Simulation summary

compound; symmetry; case; method; remark; surface energy [J/m²]
BeHfSi(11-20) surface; P63/mmc; 5.5 Å thick; PET-MAD-S 1.6 (machine-learned potential); -; 2.33
Cu2SnP2(11-20) surface; P-3m1; 5.7 Å thick; optPBE-vdW; doubtful: it includes the strain energy of another functional's geometry; 0.83